Calculated properties

alpha-lithium hexahydroaluminate was studied in DFT-r2SCAN, where its C15 equals 11.1 GPa.
Within DFT-HSE06, P2S7 (P21/c) is found to have a calculated minimum direct band gap of 3.00 eV and a calculated Eg^SOC of 2.95 eV.
NaSbBr2Cl4 (P4_2/m, #84) was studied in r2SCAN+rVV10, where its conduction-band effective mass equals 2.00 m_0.
Ca2Ni3CuP4 (P-4m2, #115) was studied in DFT-r2SCAN, where its shear modulus equals 59.5 GPa, its E-modulus equals 153 GPa, its Poisson's coefficient ν equals 0.29, its volumetric mass density equals 5.04 g/cc, its inverse volume compressibility equals 120 GPa and its universal anisotropy index (5G_V/GR + KV/KR − 6) equals 0.18.
Within DFT-r2SCAN, KBaAsO4 (Pnma) is found to have a C44 of 7.3 GPa, a C55 of 30.7 GPa and a C66 of 27.4 GPa.
Sr2Au7Sn (P-4m2, #115) was studied in DFT-r2SCAN, where its volume-specific absorption cross-section σ_abs/V of a small sphere in H₂O (400–700 nm) equals 30 μm²/μm³ and its volume-specific absorption cross-section σ_abs/V of a small sphere in H₂O (700–1350 nm) equals 4.9 μm²/μm³.
Sr2IrCuGa4 (Amm2, #38) was studied in DFT-r2SCAN, where its imaginary part of the dielectric constant due to interband transitions at 0.5 eV equals 64, its imaginary part of the dielectric constant due to interband transitions at 0.75 eV equals 57, its imaginary part of the dielectric constant due to interband transitions at 1 eV equals 34, its imaginary part of the dielectric constant due to interband transitions at 1.25 eV equals 25, its imaginary part of the dielectric constant due to interband transitions at 1.5 eV equals 20 and its imaginary part of the dielectric constant due to interband transitions at 2 eV equals 11.
Within DFT-r2SCAN, SrPt3Ge (Cmcm, #63) is found to have a Ge quadrupolar coupling magnitude of 41.9 MHz and a highest nuclear quadrupole resonance frequency of germanium of 6.98 MHz.
Within DFT-r2SCAN, Sr2HfO4 (P4_2/ncm, #138) is found to have a Hf quadrupolar coupling magnitude of 507 MHz and a highest nuclear quadrupole resonance frequency of hafnium of 108 MHz.
Ru4O3F9 (P1) was studied in DFT-r2SCAN, where its electron effective mass at 6° from [1−10] equals 3.0 m_0 and its effective mass of electrons in the [110] direction equals 15 m_0.
Sc5Cu2Te (I4/mcm) was studied in DFT-r2SCAN, where its real part of the dielectric function at 633 nm equals -1.0 and its ε2 at 633 nm equals 15.
Within DFT-r2SCAN, Y3AgIn3Ge2 (P-62m, #189) (remark: metallic, and in good metals electrons carry most of the heat) is found to have a Pugh ratio (K/G) of 2.21, a longitudinal wave velocity of 4.19 km/s, a transverse acoustic velocity of 2.22 km/s, a Debye-averaged speed of sound of 2.49 km/s, a ΘD of 261 K and a κL,min of 0.60 W/(m K).